Computed values

TeBr3 in Cm, pressure: 1 GPa
functional: HSE06+D3
computed band gap: 2.90 eV

Cu8Ga in I4/mmm
functional: optPBE-vdW
computed band gap: 0.00 eV

VRuTaO6 in P42nm
functional: DFT-PBEsol
computed band gap: 0.00 eV

BeOsGe in I4mm, with the lattice vectors of BeOsSi
functional: DFT-HSE06
computed band gap: 1.03 eV

Ag2Hg2P2Se5S3 in P1
functional: B3PW91
computed band gap: 2.28 eV

YTaAl4 in F-43m
functional: DFT-HSE06
computed band gap: 0.00 eV

Zr4Ta4SiGe3 in Amm2
functional: r2SCAN+D3(BJ)-ATM
computed band gap: 0.00 eV

Ir4Cu3 in R3
functional: DFT-HSE06
computed band gap: 0.00 eV